Computed values

r2SCAN predicts that intermetallic Ba4Mg (I4/mmm, No. 139) has an atomic volume of 58 Å³/atom.
r2SCAN predicts that KRhCdH6 (P312) has an atomic volume of 13 Å³/atom.